Computed values

formula	case	theory	remark	result
amorphous Al2O3 film surface with an areal OH density of 7.2/nm²	reaction O-H* + MoCl5 → O-MoCl4* + HCl at a full inhibitor layer of phenol (bound by phenol + OH* → C6H5O* + H2O; 3.6 per nm²), 1.11 nm² cell	optB88-vdW//r2SCAN+rVV10	not checked against measurements; from a constrained structure, not a true saddle; one patch of a glass that a learned potential made; the slab has a lower form	saddle-point energy relative to the isolated reactants 1.32 eV; activation energy from the adsorbed state 2.18 eV; shift of the transition-state energy by the inhibitor, inhibited less uninhibited surface, each at its best site 2.55 eV
bare Ru(0001)	reaction Ru(EtCp)2 → C14H17Ru* + H* (by C-H scission; Ru(EtCp)2 = bis(ethylcyclopentadienyl)ruthenium) at a full inhibitor layer of chlorotrimethylsilane (bound by SiMe3Cl → SiC3H8Cl* + ½ H2; 1.9 per nm²), 1.57 nm² cell	optB88-vdW//r2SCAN+rVV10	not checked against measurements; an unconfirmed saddle; other bonds change too; the inhibitors move aside, over an unknown barrier	saddle-point energy relative to the isolated reactants -1.44 eV; shift of the transition-state energy by the inhibitor, inhibited less uninhibited surface, each at its best site 0.23 eV
amorphous SiO2 film surface with an areal OH density of 4.1/nm²	reaction [C5H9O2]* + MoO2Cl2 → Cl* + [C5H9O2]MoO2Cl at a full inhibitor layer of pivalic acid (bound by tBuCOOH + OH* → C5H9O2* + H2O; 2.8 per nm²), less one molecule per cell,, 1.45 nm² cell	rev-vdW-DF2//r2SCAN+rVV10	not checked against measurements; one patch of a glass that a learned potential made; the slab has a lower form	saddle-point energy relative to the isolated reactants 1.02 eV; activation energy from the adsorbed state 1.48 eV; energy of the adsorbed products relative to the separated reactants 0.66 eV; overall reaction energy, separated reactants to separated products 0.40 eV
a-Si2N2O	reaction Si-O + H2O → Si-OH + H-O of one molecule with one Si-O bond, at one 1.64 Å bond picked as typical, with the attacked Si bonded to 1 O and 3 N, and the leaving O to 2 Si at an angle of 114° to the bond	r2SCAN+rVV10	barely checked against measurements; a learned potential made the glass; probably about 0.2 eV too low, to judge by coupled cluster on molecules; the attacked bond doesn't fully break	transition-state energy relative to the gas-phase molecule and pristine glass 1.99 eV